With r2SCAN, we obtain for marokite (CaMn2O4) (remark: without LO-TO splitting) a highest optical phonon frequency at Γ of 722 cm-1. With r2SCAN, we obtain for Ca3Mn2O7 (Cmc21) (remark: without LO-TO splitting) a highest optical phonon frequency at Γ of 801 cm-1. With r2SCAN+D4, we obtain for AlAsO3 (aluminum arsenite) (R-3, No. 148) (remark: without LO-TO splitting) a highest optical phonon frequency at Γ of 812 cm-1. Calculations on ScNbO4 (C2/c) with r2SCAN (remark: without LO-TO splitting) yield a highest optical phonon frequency at Γ of 808 cm-1. Calculations on CaAl2O4 (monocalcium aluminate) (P21/m, No. 11) with r2SCAN (remark: without LO-TO splitting) yield a highest optical phonon frequency at Γ of 756 cm-1. Calculations on Ba2SrTeO6 (R-3, No. 148) with HSE06 (remark: without LO-TO splitting) yield a highest optical phonon frequency at Γ of 741 cm-1. With HSE06, we obtain for Er2GeO5 (C2/c, No. 15) (remark: without LO-TO splitting) a highest optical phonon frequency at Γ of 837 cm-1. Calculations on BaV2O6 (barium metavanadate) (C222, No. 21) with HSE06 (remark: without LO-TO splitting) yield a highest optical phonon frequency at Γ of 1038 cm-1. With r2SCAN, we obtain for CaYO2(O2) (Cm, No. 8) (remark: without LO-TO splitting) a highest optical phonon frequency at Γ of 1198 cm-1. Calculations on Ca24Ru5VO36 (P-3, No. 147) with r2SCAN (remark: without LO-TO splitting) yield a highest optical phonon frequency at Γ of 644 cm-1. With r2SCAN, we obtain for LuTa3O9 (P21/m) (remark: without LO-TO splitting) a highest optical phonon frequency at Γ of 956 cm-1. Calculations on Ba3ZnTiWO9 (P3m1, No. 156) with HSE06 (remark: without LO-TO splitting) yield a highest optical phonon frequency at Γ of 825 cm-1. Calculations on orthorhombic calcium zirconate with r2SCAN0 (remark: without LO-TO splitting) yield a highest optical phonon frequency at Γ of 798 cm-1. With HSE06, we obtain for Sc2SnO5 (C2/c, No. 15) (remark: without LO-TO splitting) a highest optical phonon frequency at Γ of 778 cm-1. With r2SCAN, we obtain for thortveitite-type yttrium pyrosilicate (remark: without LO-TO splitting) a highest optical phonon frequency at Γ of 1081 cm-1. Calculations on ordered Ta0.5Nb0.5ON (C2/m, No. 12) with r2SCAN (remark: without LO-TO splitting) yield a highest optical phonon frequency at Γ of 950 cm-1. With HSE06, we obtain for MgZrO3 (magnesium zirconate) (R3c, No. 161) (remark: without LO-TO splitting) a highest optical phonon frequency at Γ of 752 cm-1. With r2SCAN, we obtain for alpha-gadolinium molybdate (remark: without LO-TO splitting) a highest optical phonon frequency at Γ of 929 cm-1. Calculations on ordered In0.5Ga1.5O3 (P-1, No. 2) with HSE06 (remark: without LO-TO splitting) yield a highest optical phonon frequency at Γ of 748 cm-1. Calculations on TeSO4 (Cc, No. 9) with r2SCAN (remark: without LO-TO splitting) yield a highest optical phonon frequency at Γ of 1028 cm-1. Calculations on orthorhombic bismuth tantalate with r2SCAN (remark: without LO-TO splitting) yield a highest optical phonon frequency at Γ of 902 cm-1. With HSE06, we obtain for Ag2VO2(PO4) (C2/m) (remark: without LO-TO splitting) a highest optical phonon frequency at Γ of 1088 cm-1.